Computed values

PBE predicts that Pd2AuAgZn2 (P-6m2) (on the lattice of Li2AuAgZn2) has an electronic density of states near the Fermi level (within about 0.2 eV) of 0.334 states/eV per atom.

PBE predicts that gold has an electronic density of states near the Fermi level (within about 0.2 eV) of 0.281 states/eV per atom, a Fermi-surface average of vF of 13.50 10⁵ m/s, a G_VRH of 20.97 GPa, a Hill-averaged Young's modulus of 60.06 GPa, an elastic tensor component C11 of 163.0 GPa and an elastic tensor component C12 of 139.1 GPa. Experiment gives it a shear modulus of 29 GPa, a Young's modulus of 81 GPa (fcc), a C11 of 186 GPa (single crystal, 298 K, adiabatic) and a C12 of 157 GPa (fcc, single crystal, 298 K).

PBE gives the Mn-Fe-Co compound MnFeCo (I4mm) (+2.25% shear strain between [100] and [001]) (remark: doubtful) an electronic density of states near the Fermi level (within about 0.2 eV) of 1.502 states/eV per atom, a Fermi-surface average of vF of 2.510 10⁵ m/s, a degree of spin polarisation around EF of -28.04 %, a maximum local spin moment of 1.874 μ_B, a strain energy of 2.570 meV atom⁻¹ and a τ of 3.388 GPa.

WC predicts that RhCu (Cmmm) has an electronic density of states near the Fermi level (within about 0.2 eV) of 1.260 states/eV per atom and a Fermi-surface average of vF of 3.484 10⁵ m/s.

rSCAN predicts that AlB2-type niobium diboride (P6/mmm) has an electronic density of states near the Fermi level (within about 0.2 eV) of 0.328 states/eV per atom and a Fermi-surface average of vF of 8.422 10⁵ m/s.

rSCAN predicts that B2 MgY (Pm-3m) has an electronic density of states near the Fermi level (within about 0.2 eV) of 1.185 states/eV per atom and a Fermi-surface average of vF of 3.422 10⁵ m/s.

PBEsol gives CuZnSSe (P3m1) (+2% biaxial strain in the (10-10) plane, other dimensions held) an electronic density of states near the Fermi level (within about 0.2 eV) of 0.506 states/eV per atom and a Fermi-surface average of vF of 3.706 10⁵ m/s.

r²SCAN gives SrHfZn2 (P4/mmm) (-1% uniaxial strain along [001]) an electronic density of states near the Fermi level (within about 0.2 eV) of 0.475 states/eV per atom.

PBEsol gives cobalt palladium silicide (CoPdSi2) (Pmc2_1) an electronic density of states near the Fermi level (within about 0.2 eV) of 0.283 states/eV per atom.

rev-vdW-DF2 gives PtPbCSn (P3m1) an electronic density of states near the Fermi level (within about 0.2 eV) of 0.495 states/eV per atom.

PBE gives ScB5P (P4mm) an electronic density of states near the Fermi level (within about 0.2 eV) of 0.315 states/eV per atom.

PBEsol predicts that indium tin telluride (InSnTe2) (P4/mmm) (+0.5% biaxial strain in the (001) plane) has an electronic density of states near the Fermi level (within about 0.2 eV) of 0.424 states/eV per atom, a Fermi-surface average of vF of 6.036 10⁵ m/s, a strain energy of 0.250 meV atom⁻¹ and a mean in-plane normal stress in the tension-positive convention of 0.504 GPa.

r²SCAN gives Cu3Pd5 (I4/mmm) (on the lattice of Cu3Ni5) an electronic density of states near the Fermi level (within about 0.2 eV) of 0.559 states/eV per atom.

PBE gives titanium hafnium silicide (TiHf2Si6) (C222) (on the lattice of TiTa2Si6) an electronic density of states near the Fermi level (within about 0.2 eV) of 0.365 states/eV per atom.

PBE predicts that ZrMoSiGe (Pmmm) (at 3 GPa) has an electronic density of states near the Fermi level (within about 0.2 eV) of 0.564 states/eV per atom and a Fermi-surface average of vF of 5.376 10⁵ m/s.

PBEsol predicts that InBaH3 (Pm-3m) (on the lattice of LiBaH3) has an electronic density of states near the Fermi level (within about 0.2 eV) of 0.419 states/eV per atom.